Formula; Case; Method; Remark; IIR per cell (E ⊥ surface) [km/mol]
(101)-oriented alpha-cristobalite SiO2 with 4.9 Q3 Si-OH surface sites per nm²; band of the O-H stretch of hydrogen-bonded OH bonded to Si (one mode per cell) at the reacting site before the step O-MoCl3(OH)* + H2O → O-MoCl2(OH)2* + HCl (earlier: MoCl5 binds at O-H and loses Cl as HCl, then H2O replaces the grafted group's Cl with OH, releasing HCl), 1.6 nm² cell; DFT (PBEsol); not checked against measurements; 180